DFT results

Compound & Method & Stable charge state at midgap Fermi level [e] \\
\hline
interstitial Co inside the layer in free-standing monolayer 2H-WSe2 & r²SCAN+rVV10 & 0.00 \\